Calculated properties

CaAg3Ge (P4mm) by HSE → density of electronic states g(E) within roughly 0.2 eV on either side of the Fermi level 0.388 states/eV per atom
Al₂PAs (No. 122) by PET-OMat-S+D3(BJ) (machine-learned potential) → mean atomic volume 21.4 Å³ per atom
HfSn₂PtS₈ (No. 12), -1.5% biaxial strain in the (100) plane by HSE (remark: without LO-TO splitting) → highest-frequency Γ mode without LO–TO splitting 347 cm^-1
ZnTe (No. 160) by GGA-PBEsol → minimum optical phonon frequency ω_min at the Γ point (imaginary modes negative) 29.28 cm^-1